First-principles data

1. Ta₄Cu₃S₈ (space group R3m): GGA-PBE net magnetic moment 0.00 μB per atom
2. NaCu3Co4O12 (space group Im-3): r²SCAN net magnetic moment 0.10 μB per atom
3. PbTiO3 (space group P4mm): vdW-DF-cx net magnetic moment 0.00 μB per atom
4. Zn₂Mn₂CsAs₃ (space group P4mm): r²SCAN net magnetic moment 0.00 μB per atom
5. UNTe (space group P4/nmm): r2SCAN+rVV10 net magnetic moment 0.34 μB per atom
6. MgTl₂O₂ (space group R-3m): r2SCAN+rVV10 net magnetic moment 0.00 μB per atom
7. Ir₂EuSi₂ (space group P4/nmm): r²SCAN net magnetic moment 0.00 μB per atom
8. FeKTeO₆ (space group P312): r2SCAN+rVV10 net magnetic moment 0.00 μB per atom
9. BaSrHf2Te6 (space group Pmc21): r2SCAN+rVV10 net magnetic moment 0.00 μB per atom
10. CdHgLa (space group P6/mmm): r²SCAN net magnetic moment 0.07 μB per atom
11. PtTh2NCl (space group P-3m1): r2SCAN+rVV10 net magnetic moment 0.00 μB per atom
12. Fe2BO4 (space group Pnma): r²SCAN net magnetic moment 0.00 μB per atom
13. Mn₂NiSbO₆ (space group P1): r2SCAN+U net magnetic moment 0.70 μB per atom
14. K₂Rb₂CsBr₅ (space group C2/m): r²SCAN net magnetic moment 0.00 μB per atom
15. KFeSe2 (space group Pna21): r²SCAN net magnetic moment 0.00 μB per atom
16. HgY₃N (space group Pm-3m): r²SCAN net magnetic moment 0.00 μB per atom